First-principles data

MACE-MPA-0 (machine-learned potential) gives CaPb₃ [Pm3̄m] (in the unit cell of LaPb₃) a longitudinal wave velocity of the polycrystalline aggregate of 2.460 km/s, a transverse acoustic velocity vT in polycrystalline form of 1.277 km/s and a Debye temperature (elastic) of 136.2 K.